Simulation summary

| Formula | Space group | System | Functional | Result |
|---|---|---|---|---|
| PbGeCSi | P3m1 | - | MACE-MPA-0 (machine-learned potential) | elastic stiffness coefficient c<sub>44</sub> 9.85 GPa; Poisson's ratio (Hill) 0.360; longitudinal wave velocity of the polycrystalline aggregate 3.734 km/s; S-wave velocity of the polycrystalline material 1.746 km/s; Debye temperature derived from elastic moduli 215.7 K |
| InGa<sub>2</sub>Sb<sub>3</sub>(100) slab | I-4m2, tetragonal | 8.8 Å thick film | LDA | EA 4.1 eV |
| ordered W<sub>0.75</sub>Mo<sub>0.25</sub>S<sub>0.25</sub>Se<sub>1.75</sub> | P3m1, trigonal | - | HSE06@PBE | computed largest energy gap near the Fermi level 1.308 eV; computed gap between the highest occupied and lowest unoccupied levels 1.308 eV |
| Al<sub>2</sub>NP(11-20) slab | P3m1, trigonal | 8.7 Å thick film | PBE | EA 3.9 eV |